PBEsol+D3 gives ordered Na0.75Li0.25HSe (P1) (remark: doubtful: it includes the strain energy of another functional's geometry) a mixing energy relative to LiHSe and NaHSe in the Cc structure of 3.020 meV atom⁻¹.

r²SCAN+D3(BJ) predicts that ordered Na0.5Li0.5HSe (P1) (remark: doubtful: it includes the strain energy of another functional's geometry) has a mixing energy relative to LiHSe and NaHSe in the Cc structure of -2.618 meV atom⁻¹.